the lanthanum gallium aluminum oxide LaGa5Al2O12 (R3) was studied in PBEsol (remark: doubtful), where its directional harmonic mean hole mass ⟨1/m_h*⟩⁻¹ equals 1.764 m_e.
Within PBE, the lead zirconium titanium oxide Pb3ZrTi2O9 (Pm) ((010) in-plane biaxial strain of +1.6%) (remark: doubtful) is found to have a directional harmonic mean hole mass ⟨1/m_h*⟩⁻¹ of 0.647 m_e.
the magnesium tin oxide MgSnO2 (P4mm) was studied in rVV10, where its directional harmonic mean hole mass ⟨1/m_h*⟩⁻¹ equals 1.730 m_e.
Ga3Al3PAs5 (P3m1) was studied in LDA, where its directional harmonic mean hole mass ⟨1/m_h*⟩⁻¹ equals 0.190 m_e.
ordered PbS0.5Se0.5 (R3m) was studied in PBE, where its directional harmonic mean hole mass ⟨1/m_h*⟩⁻¹ equals 0.625 m_e.
AlAsO4 (P-421m) was studied in PBEsol (remark: doubtful), where its directional harmonic mean hole mass ⟨1/m_h*⟩⁻¹ equals 2.985 m_e.
Within r2SCAN, Zn2SSe (P3m1) (-0.5% biaxial strain in the (0001) plane) is found to have a directional harmonic mean hole mass ⟨1/m_h*⟩⁻¹ of 0.378 m_e, a strain energy of 0.484 meV per atom and an average in-plane stress (σ_xx + σ_yy)/2 (tensile > 0) of -0.739 GPa.
Within PBEsol, TiSiO4 (P2) (applied [100]–[001] shear of +4.5%) (remark: doubtful) is found to have a directional harmonic mean hole mass ⟨1/m_h*⟩⁻¹ of 2.553 m_e.
Li2MnV3O8 (R3m) (at 2 GPa) was studied in PW91, where its directional harmonic mean hole mass ⟨1/m_h*⟩⁻¹ equals 2.304 m_e and its largest atomic spin magnetic moment equals 4.236 μB.
KGeI3 (R3m) was studied in LDA (remark: doubtful: the gap is so narrow that the bands may be inverted), where its directional harmonic mean hole mass ⟨1/m_h*⟩⁻¹ equals 0.035 m_e.
rock-salt CsF (Fm-3m) (at a pressure of 2 GPa) was studied in r²SCAN+rVV10, where its directional harmonic mean hole mass ⟨1/m_h*⟩⁻¹ equals 1.660 m_e.
Within PBE, GeSiN2O (Cm) (+3% [010] uniaxial strain, lateral dimensions fixed) is found to have a directional harmonic mean hole mass ⟨1/m_h*⟩⁻¹ of 2.232 m_e, a strain energy of 8.743 meV per atom and a uniaxial stress (+ tensile, − compressive) of 7.395 GPa.
BiInSe2Te (R3m) was studied in PBE+D3(BJ), where its directional harmonic mean hole mass ⟨1/m_h*⟩⁻¹ equals 0.287 m_e.
Within LAK, InAl2As2Sb (Cm) is found to have a directional harmonic mean hole mass ⟨1/m_h*⟩⁻¹ of 0.198 m_e.
orthorhombic SiSe2 (Ibam) ((100) in-plane biaxial strain of -1.5%) was studied in rev-vdW-DF2, where its directional harmonic mean hole mass ⟨1/m_h*⟩⁻¹ equals 1.202 m_e, its strain energy equals 2.523 meV per atom and its average in-plane stress (σ_xx + σ_yy)/2 (tensile > 0) equals -0.912 GPa.
the cadmium scandium sulfide CdSc2S4 (Ama2) was studied in PBE, where its directional harmonic mean hole mass ⟨1/m_h*⟩⁻¹ equals 0.612 m_e.